Calculated properties

formula, space group, case, method, remark, result
hexagonal zinc oxide ZnO, #186, "wurtzite phase, under pure shear stress on the (11-22) plane in the [11-2-3] direction", r2SCAN, -, strain normal to the plane (at 17.5% shear strain) 0.9 %; strain normal to the plane (at 18.4% shear strain) 0.8 %; strain normal to the plane (at 19.2% shear strain) 0.6 %; strain normal to the plane (at 21% shear strain) -1.1 %
non-crystalline In–Ga–Zn oxide with [In]:[Ga]:[Zn] = 2:1:1, -, "O atom (bonded to 1 In and 2 Ga; 2.85 Å from the defect) at interstitial H (charge -1; as H on metal; nearest metals In at 1.8 Å, Ga at 2.4 Å, In at 2.6 Å, In at 3.2 Å and Zn at 3.4 Å)", r2SCAN, "not checked against measurements; a learned potential made the glass; usually not the lowest form at this charge; includes a lasting rearrangement of the glass; without the cell's charged background, about 0.2 eV higher per unit of positive charge; with the core hole its sign may differ", initial-state O 1s binding-energy shift (relative to its element's mean in the defect-free film) 0.26 eV; initial-state O 1s binding-energy shift (relative to the same atom without the defect) 0.07 eV
cubic aluminum arsenide AlAs, #216, pure shear stress on the (111) plane in the [11-2] direction, RPBE, not checked against measurements; another distortion may set in much earlier, engineering shear strain at the peak stress 35 %
gaseous IrMe(CO)⁺, -, "doublet, cation of: carbonyl(methyl)iridium", ωB97X-D3(BJ), -, shortest Ir-C distance (center to ligand) 1.833 Å; longest Ir-C distance (center to ligand) 2.010 Å; C-Ir-C angle 95 degrees
OH-terminated α-cristobalite SiO2(101) bearing 4.9 single Si–OH groups per square nanometer, -, "Si atom (in a molecule with no bond to the surface; bonded to 2 N and 2 C) of intact adsorbed SiMe2(NMe2)2, at a coverage of 0.61/nm²", HSE06 ΔSCF on r²SCAN+rVV10 geometries, not checked against measurements, core-level Si 2p3/2 binding-energy shift (relative to Si bonded to 2 N and 2 C in gaseous SiMe2(NMe2)2) 0.53 eV
gas-phase DI process e⁻ + AlCl3(CO) → 2e⁻ + AlCl3⁺ + CO, -, -, ωB97M-V//ωB97X-D3(BJ), not checked against measurements, thermochemical threshold energy at 0 K 11.85 eV
bare Mo(110), -, "reaction [C4H9S]* + MoO2(acac)2 → acac* + [C4H9S]MoO2(acac) (MoO2(acac)2 = bis(acetylacetonato)dioxomolybdenum) at a full inhibitor layer of butanethiol (bound by BuSH → C4H9S* + ½ H2; 5.9 per nm²), less one molecule per cell,, 1.54 nm² cell", optB88-vdW//r²SCAN+rVV10, "not checked against measurements; from a constrained structure, not a true saddle", transition-state energy (relative to the separated reactants) 1.74 eV; activation barrier (from the adsorbed state) 2.74 eV
non-crystalline In–Ga–Zn oxide with [In]:[Ga]:[Zn] = 5:1:3, -, "O atom (neighbours Zn at 1.88 Å (which has 4 O), Zn at 1.91 Å (4 O), In at 2.07 Å (5 O); 3.73 Å from the defect) at an O vacancy (charge 0; the missing O was bonded to 3 In; nearest metals In at 2.0 Å, Zn at 2.2 Å, In at 2.4 Å, In at 2.5 Å and In at 2.9 Å)", r²SCAN with a full core hole, such values missed their lab check; a learned potential made the glass; the structure isn't a minimum in HSE06; it may ionize in a larger cell, shift of the onset of the O K-edge absorption (relative to the same atom without the defect) -0.37 eV; shift of the centroid of the O K-edge absorption (relative to the same atom without the defect) 0.08 eV
wurtzite AlN, P63mc, "interstitial N, charge -2, spin 1/2, about Cs symmetry, nucleus: N with 4 Al at 1.82 to 1.97 Å, 2.46 Å from the atom with the most spin", r²SCAN on HSE06 geometries, this charge is never the stable one; in a test radical the isotropic part was over 25% off the all-electron value, isotropic ¹⁴N hyperfine coupling a 18.6 MHz; axial ¹⁴N hyperfine coupling b (A∥ = a + 2b) 3.17 MHz
hexagonal LaAg3Al2 intermetallic, #191, at the r2SCAN equilibrium geometry, LAK + Boltzmann transport with a constant mean free path, the same calculation in r2SCAN missed its lab check, apparent carrier density from the size of the mean Hall coefficient at 295 K 3.04 ×10²² cm⁻³; Hall mobility at 295 K per nm of mean free path 1.41 cm²/(V s)
clean Ru(0001), -, "tricarbonyl(trimethylenemethane)ruthenium adsorbed on a full inhibitor layer of C6H6 (bound by C6H6 → C6H6*; 2.5 per nm²), less one molecule per cell,, 1.57 nm² surface unit cell", transition-state theory on r²SCAN+rVV10, not checked against measurements; with estimated vibrations, Arrhenius activation energy of molecular desorption (250 °C) 4.03 eV; log10 of the prefactor of molecular desorption in s⁻¹ (250 °C) 18.2; log10 of the rate constant of molecular desorption in s⁻¹ (150 °C) -29.9; log10 of the rate constant of molecular desorption in s⁻¹ (250 °C) -20.6; log10 of the rate constant of molecular desorption in s⁻¹ (350 °C) -14.4
Si–Cl bond rupture in liquid water by H2O attack on SiH(SiH3)2–Cl (a model cluster for halogen-etched Si), -, "alternative direct route with no adduct rather than the lowest route found, in neat water with 3 additional explicit waters", ωB97M-V/C-PCM//B3LYP-D4, this method missed its lab check, Gibbs energy barrier at 25 °C (largest rise from the reactants or any minimum reached first) 42.0 kJ/mol
electron-impact dissociative attachment of ZrCl(OH)2 gas forming Zr(OH)2 and Cl⁻, -, -, ωB97M-V//ωB97X-D3(BJ), not checked against measurements; a ground state's spin is unsure, thermochemical threshold energy at 0 K 1.93 eV
dissociation of adsorbed CH3N into adsorbed CH3 and N on W(110), -, -, non-spin-polarized r²SCAN+rVV10//rev-vdW-DF2, the same calculation in rev-vdW-DF2 missed its lab check; these minima needn't be the lowest, forward barrier from the local minimum just before the transition state 1.666 eV; reverse barrier from the local minimum just after the transition state 2.192 eV
non-crystalline In–Ga–Zn oxide with [In]:[Ga]:[Zn] = 2:1:3, -, "Zn atom (neighbours O at 1.90, 1.92 and 1.94 Å; nearest metal In at 2.64 Å; 3.81 Å from the defect) at an O vacancy (charge +1; the missing O was bonded to 3 In and 1 Zn; nearest metals In at 2.3 Å, In at 2.4 Å, Zn at 2.5 Å, In at 2.8 Å and Ga at 3.0 Å)", r2SCAN, a learned potential made the glass; this form is never the stable one in HSE06, net s spin on the atom (in its PAW sphere) 0.006 electrons; net p spin on the atom (in its PAW sphere) 0.033 electrons; net d spin on the atom (in its PAW sphere) 0.035 electrons
dissociative electron attachment to gas-phase SnH(vinyl) yielding SnH⁻ and neutral C2H3, -, -, B2GP-PLYP-D3(BJ)//ωB97X-D3(BJ), not checked against measurements, thermochemical threshold energy at 0 K 1.69 eV
"Ce-substituted Pca2₁ HfO2, 9.38% of cation sites", -, "zero stress, one Hf29Ce3O64 special quasirandom structure (SQS)", r²SCAN+rVV10, -, effective coordination number of Ce 6.7; mean bond length of Ce 2.264 Å; effective coordination number of Hf 6.8; mean bond length of Hf 2.135 Å; effective coordination number of O 3.4; mean bond length of O 2.142 Å
GaN(0001) with NH3 on one quarter of the topmost Ga atoms and NH2 on all the others, -, "band of the rock of NH3 bonded to Ga (mixed with the wag of NH2 bonded to Ga; the higher in wavenumber of 2 such; 3 modes per cell), 1.0 nm² supercell", PBEsol, the slab has an unscreened polarization field, harmonic wavenumber (intensity-weighted mean) 953 cm-1
gas-phase reaction MgMe2 + H2O → MgMe(OH) + CH4, -, -, ωB97M-V//PBE0-D3(BJ), not checked against measurements, reaction enthalpy at 298 K -136.4 kJ/mol; Gibbs energy of reaction at 298 K and 1 bar -135 kJ/mol; Gibbs energy of reaction at 500 K and 1 bar -134 kJ/mol; Gibbs energy of reaction at 700 K and 1 bar -132 kJ/mol
gaseous SnBr4, -, name: tin tetrabromide, binary-encounter-Bethe (BEB) theory on Hartree-Fock orbitals with an ωB97M-V threshold, not checked against measurements, "electron-impact ionization rate coefficient (Maxwellian electrons, kT = 2 eV) 4.5e-16 m³/s; electron-impact ionization rate coefficient (Maxwellian electrons, kT = 3 eV) 4.2e-15 m³/s; electron-impact ionization rate coefficient (Maxwellian electrons, kT = 5 eV) 2.8e-14 m³/s; electron-impact ionization rate coefficient (Maxwellian electrons, kT = 10 eV) 1.4e-13 m³/s"
the reactant complex of the gas-phase ligand exchange InCl3 + Al(CH3)3 → In(CH3)Cl2 + Al(CH3)2Cl, -, singlet, ωB97M-V//ωB97X-D3(BJ), not checked against measurements, enthalpy at 298 K relative to the separated reactants -44.3 kJ/mol
cubic SiC, #216, under [100] uniaxial tensile stress, RPBE, -, true tensile stress (at 30% tensile strain) 84.7 GPa; true tensile stress (at 32.5% tensile strain) 86.1 GPa; true tensile stress (at 35% tensile strain) 85.7 GPa; true tensile stress (at 37.5% tensile strain) 84.1 GPa; true tensile stress (at 40% tensile strain) 81.2 GPa
"CF2 bound to hydroxylated monoclinic HfO2(-111), areal OH densities: terminal 2.3/nm², bridging 2.3/nm²", -, "intact molecule, surface coverage 0.76 nm^-2", r²SCAN+rVV10, "not checked against measurements; at best metastable, as a reacted form is lower in r2SCAN+rVV10; a bond of the surface opens", adsorption energy (negative if bound) -1.73 eV
"tetragonal P42/nmc ZrO2 with Ga and Nb substituting 3.12% and 3.12% of the cations, respectively", -, "zero stress, one Zr30GaNbO64 special quasirandom structure (SQS)", LDA, not checked against measurements, mean optical permittivity 5.61
gaseous IrO2Cl, -, name: chlorodioxoiridium, ωB97M-V//ωB97X-D3(BJ), not checked against measurements; spin-contaminated, anion vertical detachment energy 3.13 eV
rutile TiO2 with 1 Zr for Ti in 8 formula units, -, "(001) film at -2% biaxial strain, space group C2, the ideal rutile cell's axes a ≤ b", LDA, "the same calculation in r2SCAN+rVV10 missed its lab check; functionals disagree on whether it's polar; the cell is polar, so this may be a frozen ferroelectric's response; r2SCAN+rVV10 missed a lab check of how strain shifts anatase's soft mode; undoped rutile TiO2 comes out much too soft", soft-mode frequency along a 50 cm-1; soft-mode frequency along b 50 cm-1; soft-mode frequency along c 81 cm-1; soft-mode share of the ionic permittivity along a 0.42; soft-mode share of the ionic permittivity along b 0.42; soft-mode share of the ionic permittivity along c 0.46
interstitial O in amorphous InGaZnO4 (cooled at 270 K/ps), -, "at a site where it rests at charge 0 as a peroxide ion, with O bonded to Zn at 2.00 Å, In at 2.07 Å, Ga at 2.30 Å, and O bonded to Ga at 1.95 Å, In at 2.31 Å, In at 2.56 Å, Fermi level at the conduction band minimum, against ½O2", HISS, "a learned potential made the glass; not checked against measurements, and a related check on crystals missed; one site in one model", formation energy (charge 0) 1.02 eV
bixbyite In2O3, -, "Si_In–O_i, charge +2, spin 1/2, on the In site with 6 O at a mean 2.19 Å, about C1 symmetry, nucleus: O with 1 Si at 1.77 Å and 2 In at 2.21 to 2.25 Å, 2.36 Å from the atom with the most spin", HSE06, -, isotropic ¹⁷O hyperfine coupling a -13.5 MHz; axial ¹⁷O hyperfine coupling b (A∥ = a + 2b) -13.0 MHz; net spin on the atom (in its Voronoi cell) 0.074 electrons; net s spin on the atom (in its PAW sphere) 0.002 electrons; net p spin on the atom (in its PAW sphere) 0.067 electrons
"silicon (001) (clean, 2x1 reconstruction)", -, "band of the As-H stretch of AsH2 bonded to Si (the higher in wavenumber of 2 such; one mode per cell) at the reacting site after the step AsH3(g) → AsH2* + H* (at the two atoms of one dimer (bare Si and bare Ge)), 2.4 nm² supercell", PBEsol, not checked against measurements; the product may have lower forms, "infrared intensity (per cell, field normal to the surface) 2.8 km/mol"
gas-phase reaction Ir(Me-amd)(C2H4)2 → Ir(Me-amd)(C2H4) + C2H4, -, "Me-amd: N,N'-dimethylacetamidinato", a collision-limit estimate on ωB97M(2)//PBE0-D3(BJ), not checked against measurements, log10 of an upper bound on the high-pressure rate constant in s⁻¹ (200 °C) -5.3; log10 of an upper bound on the high-pressure rate constant in s⁻¹ (300 °C) -1.0; log10 of an upper bound on the high-pressure rate constant in s⁻¹ (400 °C) 1.9
"Si3N4(0001) (β phase, NH2: 6.0 nm⁻², NH: 6.0 nm⁻²)", -, "C atom (in C8H8O2Ru; bonded to O and Ru; one of 2 alike) of the adsorbed product of the step Ru(chd)(CO)3 → Ru(chd)(CO)2* + CO (chd = 1,3-cyclohexadiene), at a coverage of 0.67/nm²", r²SCAN+rVV10, the product may have lower forms, bond length C-O 1.16 Å; bond length C-Ru 1.88 Å; height above the adsorbate-free surface's top heavy atom 2.3 Å
the reaction SiH2I* → SiHI* + H* on Si-terminated MnP-type RhSi(011) (axes b < a < c), -, -, r²SCAN+rVV10//rev-vdW-DF2, the same calculation in rev-vdW-DF2 missed its lab check, activation barrier from the adsorbed reactant 0.44 eV